Computed values

tetragonal NiRhAl2 intermetallic (I-4m2, no. 119) by MACE-MPA-0 (machine-learned potential) => V/N 13 Å^3/atom
cubic lithium titanium ruthenium antimonide (LiTiRuSb) (F-43m, no. 216) by PBEsol => effective mass of electrons 0.83 m_e